DFT results

| Formula | System | Method | Remark | Result |
|---|---|---|---|---|
| aqueous cleavage of the Ga-N bond of [Ga(OH)3-NH2]⁻ (a cluster model of GaN in an alkali) by F⁻ | 1 M etchant, 3 more waters treated explicitly, bond from the metal to the incoming group forms first | ωB97M-V/C-PCM//B3LYP-D4 | this method missed its lab check; continuum solvation is poor at so high a charge; includes the metal's uptake of water; the metal may hold too few waters | ΔG of the reactant complex vs. separated reactants (25 °C) 11.9 kJ/mol; free energy of the Ga–F bond-forming transition state TS1 relative to the isolated reactants at 25 °C 50.1 kJ/mol; Gibbs free energy of the intermediate (bond intact, new non-water ligand on the metal) relative to the separated reactants at 25 °C 27.0 kJ/mol; Gibbs free energy of TS2 (Ga–N bond cleavage) relative to the separated reactants at 25 °C 36.3 kJ/mol; G$_{rel}$ of the product complex (25 °C, reference: infinitely separated reactants) 17.9 kJ/mol |
| Si–Si oxidation reaction between the HO$_{2}$⁻ anion and the SiH$_{2}$(OH)–SiF$_{3}$ molecular cluster model of silicon in water | explicit solvation by 3 extra waters, 1 molar etchant, oxidation in more than one elementary step | DLPNO-CCSD(T)/CBS//B3LYP-D4 plus ωB97M-V/SMD solvation | this method missed its lab check | ΔG of the reactant complex vs. separated reactants (25 °C) -21.4 kJ/mol; G$_{rel}$ of the 1st TS (Si–O formation with 3-fold H transfer, 25 °C, separated reactants as reference) 6.2 kJ/mol; Gibbs free energy of the intermediate (bond intact) relative to the separated reactants at 25 °C -58.1 kJ/mol; relative Gibbs energy of TS2 at 25 °C (forming Si–O, breaking Si–Si and O–O, 3 H transfers, separated reactants = 0) -34.3 kJ/mol; G$_{rel}$ of the product complex (25 °C, reference: infinitely separated reactants) -655.3 kJ/mol |
| aqueous cleavage of the Ge-O bond of Ge(GeH3)3-OH (a cluster model of germanium) by HF with H3O⁺ | microsolvated by 3 additional H2O, c(preassociated etchant) = 1 mol/L, associative path | ωB97M-V/C-PCM//B3LYP-D4 | this method missed its lab check | ΔG of the reactant complex vs. separated reactants (25 °C) 20.8 kJ/mol; Gibbs free energy difference ΔG at 25 °C of transition state 1 (Ge-F formation accompanied by H transfer) with respect to the sum of the isolated reactants 14.5 kJ/mol; Gibbs energy of the addition intermediate at 25 °C measured from the isolated reactants 9.3 kJ/mol; ΔG‡ of the second TS (Ge–O scission with H transfer, 25 °C) measured from the separated reactants 6.4 kJ/mol; G$_{rel}$ of the product complex (25 °C, reference: infinitely separated reactants) 9.2 kJ/mol |
| wet-etch reaction in which aqueous F⁻ breaks the Ge-H bond of a Ge(GeH$_{3}$)$_{2}$(SiH$_{3}$)-H cluster modeling SiGe | direct mechanism with no adduct intermediate, 3 additional explicit waters, etchant concentration 1 mol/L | ωB97M-V/C-PCM//B3LYP-D4 | this method missed its lab check | ΔG of the reactant complex vs. separated reactants (25 °C) 46.2 kJ/mol; ΔG$_{TS}$ relative to the free reactants at 25 °C (Ge–F formed, Ge–H broken, H transferred) 176.3 kJ/mol; G$_{rel}$ of the product complex (25 °C, reference: infinitely separated reactants) 62.4 kJ/mol |
| neutral Ge–S bond hydrolysis in GeH$_{2}$(OH)–SGeH$_{3}$ (GeS$_{2}$ cluster model) in water | model with 3 extra explicit waters, reacting associatively in pure water | ωB97M-V/SMD//B3LYP-D4 | this method missed its lab check | ΔG of the reactant complex vs. separated reactants (25 °C) 17.9 kJ/mol; G$_{rel}$ of the 1st TS (Ge–O formation with 3-fold H transfer, 25 °C, separated reactants as reference) 94.2 kJ/mol; Gibbs energy of the addition intermediate at 25 °C measured from the isolated reactants 91.3 kJ/mol; G$_{rel}$ of the product complex (25 °C, reference: infinitely separated reactants) 38.4 kJ/mol |
| aqueous cleavage of the Hf-O bond of Hf(OH)3-OZr(OH)3 (a cluster model of doped or mixed HfO2) by acid hydrolysis with H3O⁺ | 1 M etchant, +3 explicit H2O, hydrolytic cleavage | r2SCAN-D4/SMD//B3LYP-D4 | this method missed its lab check; includes the metal's uptake of water; the metal may hold too few waters; forms with a further bridge, which can be much lower, were left out | ΔG of the reactant complex vs. separated reactants (25 °C) -88.9 kJ/mol; Gibbs free energy of activation for Hf–O bond cleavage at 25 °C relative to the separated reactants -36.4 kJ/mol; G$_{rel}$ of the product complex (25 °C, reference: infinitely separated reactants) -73.9 kJ/mol |
| F⁻ attack on SiCl(OH)$_{2}$-Cl in water with cleavage of the Si–Cl bond | 3 extra explicit H2O, [etchant] = 1 M, associative pathway | LC-ωPBE-D3(BJ)/SMD//B3LYP-D4 | this method missed its lab check | ΔG of the reactant complex vs. separated reactants (25 °C) 6.1 kJ/mol; free energy of the Si–F bond-forming transition state TS1 relative to the isolated reactants at 25 °C 38.6 kJ/mol; Gibbs energy of the addition intermediate at 25 °C measured from the isolated reactants -16.1 kJ/mol; Gibbs free energy of TS2 (Si–Cl bond cleavage) relative to the separated reactants at 25 °C -10.2 kJ/mol; G$_{rel}$ of the product complex (25 °C, reference: infinitely separated reactants) -62.2 kJ/mol |
| aqueous cleavage of the Si-O bond of Si(CH2NH2)(OH)2-OSiH3 (a cluster model of a low-k film or a silane's monolayer) by HF | 3 extra explicit H2O, [etchant] = 1 M, associative pathway | ωB97M-V/C-PCM//B3LYP-D4 | this method missed its lab check | ΔG of the reactant complex vs. separated reactants (25 °C) -71.0 kJ/mol; free energy of the Si–F bond-forming transition state TS1 relative to the isolated reactants at 25 °C -42.4 kJ/mol; Gibbs energy of the addition intermediate at 25 °C measured from the isolated reactants -58.5 kJ/mol; Gibbs free energy of TS2 (Si–O bond cleavage) relative to the separated reactants at 25 °C -23.6 kJ/mol; G$_{rel}$ of the product complex (25 °C, reference: infinitely separated reactants) -48.0 kJ/mol |
| Ge–Ge scission by HF in aqueous media (germanium modeled as the GeH(GeH$_{3}$)$_{2}$–GeH$_{3}$ cluster) | direct mechanism with no adduct intermediate, 3 additional explicit waters, etchant concentration 1 mol/L | ωB97M-V/C-PCM//B3LYP-D4 | this method missed its lab check | ΔG of the reactant complex vs. separated reactants (25 °C) 47.0 kJ/mol; ΔG$_{TS}$ vs. isolated reactants (Ge–F formation + Ge–Ge scission + 4 H transfers, T = 25 °C) 178.5 kJ/mol; G$_{rel}$ of the product complex (25 °C, reference: infinitely separated reactants) 62.3 kJ/mol |
| aqueous cleavage of the Si-O bond of Si-OH at a corner of the cage Si4O6, whose other corners bear H (a cluster model of SiO2) by F⁻ | 3 extra explicit H2O, [etchant] = 1 M, associative pathway | ωB97M-V/SMD//B3LYP-D4 | this method missed its lab check | ΔG of the reactant complex vs. separated reactants (25 °C) 12.9 kJ/mol; free energy of the Si–F bond-forming transition state TS1 relative to the isolated reactants at 25 °C 32.2 kJ/mol; G$_{rel}$ of the 1st intermediate (adduct, T = 25 °C, referenced to separated reactants) -1.9 kJ/mol; free energy of the second transition state (formation of the Si–O bond) relative to the isolated reactants at 25 °C 17.8 kJ/mol; ΔG of the second intermediate vs. separated reactants (adduct, 25 °C) 11.0 kJ/mol; ΔG(separated reactants → TS3) at 25 °C with 3 H transfers in TS3 46.6 kJ/mol |
| the aqueous oxidation of the Si-Ge bond of SiH3-GeH3 (a cluster model of SiGe) by H2O2 | 3 further explicit waters, etchant at 1 mol/L, multistep oxidation | r2SCAN-D4/SMD//B3LYP-D4 | this method missed its lab check | ΔG of the reactant complex vs. separated reactants (25 °C) 29.7 kJ/mol; Gibbs energy of the addition intermediate at 25 °C measured from the isolated reactants 84.0 kJ/mol; G(TS2) − G(separated reactants) at 25 °C (TS2: Ge–O formation, Si–Ge and O–O cleavage, H transfer) 88.2 kJ/mol; G$_{rel}$ of the product complex (25 °C, reference: infinitely separated reactants) -396.6 kJ/mol |
| the aqueous cleavage of the Hf-O bond of Hf(OH)3-OHf(OH)3 (a cluster model of HfO2) by H2SO4 | 3 further explicit waters, etchant at 1 mol/L, its parts already together, a path on which the metal first binds the new group | ωB97M-V/SMD//B3LYP-D4 | this method missed its lab check; includes the metal's uptake of water; the metal may hold too few waters; forms with a further bridge, which can be much lower, were left out | ΔG of the reactant complex vs. separated reactants (25 °C) -143.1 kJ/mol; free energy of the Hf–O bond-forming transition state TS1 relative to the isolated reactants at 25 °C -119.5 kJ/mol; Gibbs free energy at 25 °C of intermediate Int1 (after the metal binds a new ligand other than water, before bond cleavage) referenced to the infinitely separated reactants -185.3 kJ/mol; G(INT2) − G(separated reactants) at 25 °C (bond intact, new non-aqua ligand on the metal) -135.2 kJ/mol; TS3 free energy vs. free reactants (Hf-O bond rupture, 25 °C) -126.7 kJ/mol; G$_{rel}$ of the product complex (25 °C, reference: infinitely separated reactants) -165.4 kJ/mol |
| aqueous cleavage of the Si-N bond of Si(NHSiH3)2(OH)-NHSiH3 (a cluster model of silicon nitride) by NH2OH (by its O) | 3 extra explicit H2O, [etchant] = 1 M, associative pathway | ωB97M-V/SMD//B3LYP-D4 | this method missed its lab check | ΔG of the reactant complex vs. separated reactants (25 °C) 17.9 kJ/mol; free energy of the Si–O bond-forming transition state TS1 relative to the isolated reactants at 25 °C 56.9 kJ/mol; G$_{rel}$ of the 1st intermediate (adduct, T = 25 °C, referenced to separated reactants) 52.0 kJ/mol; TS2 free energy referenced to the free reactants (H-transfer step, T = 25 °C) 65.5 kJ/mol; ΔG of the second intermediate vs. separated reactants (adduct, 25 °C) 30.7 kJ/mol; ΔG(separated reactants → adduct IM3) at 25 °C 31.3 kJ/mol |
| the aqueous cleavage of the Si-N bond of Si(NHSiH3)F2-NHSiH3 (a cluster model of silicon nitride) by HF with H3O⁺ | 3 further explicit waters, etchant at 1 mol/L, its parts already together, associative path | ωB97M-V/SMD//B3LYP-D4 | this method missed its lab check | ΔG of the reactant complex vs. separated reactants (25 °C) 31.6 kJ/mol; G$_{rel}$ of the 1st intermediate (adduct, T = 25 °C, referenced to separated reactants) 33.4 kJ/mol; ΔG of the second intermediate vs. separated reactants (adduct, 25 °C) -13.0 kJ/mol; relative Gibbs energy of the third transition state (hydrogen transfer, 25 °C, separated reactants = 0) 9.7 kJ/mol; ΔG(separated reactants → adduct IM3) at 25 °C -10.5 kJ/mol; free energy ΔG of the fourth reaction intermediate referenced to infinitely separated reactants (adduct, 25 °C) -75.1 kJ/mol |
| F⁻-induced scission of the Si-Br bond of the halogen-etched Si model cluster SiH$_{2}$(SiH$_{3}$)-Br in water | 3 extra explicit H2O, [etchant] = 1 M, associative pathway | PBE0-D3(BJ)/SMD//B3LYP-D4 | this method missed its lab check | ΔG of the reactant complex vs. separated reactants (25 °C) 34.9 kJ/mol; Gibbs energy of the addition intermediate at 25 °C measured from the isolated reactants -24.7 kJ/mol; G$_{rel}$ of the product complex (25 °C, reference: infinitely separated reactants) -43.9 kJ/mol |
| neutral Ta–O bond hydrolysis in TaO(OH)$_{2}$–OTaO(OH)$_{2}$ (Ta$_{2}$O$_{5}$ cluster model) in water | extra explicit H2O: 3, medium: pure water, reaction: hydrolysis | ωB97M-V/SMD//B3LYP-D4 | this method missed its lab check; includes the metal's uptake of water; the metal may hold too few waters; forms with a further bridge, which can be much lower, were left out | ΔG of the reactant complex vs. separated reactants (25 °C) -69.3 kJ/mol; Gibbs free energy of activation for Ta–O bond cleavage at 25 °C relative to the separated reactants -6.9 kJ/mol; G$_{rel}$ of the product complex (25 °C, reference: infinitely separated reactants) -49.5 kJ/mol |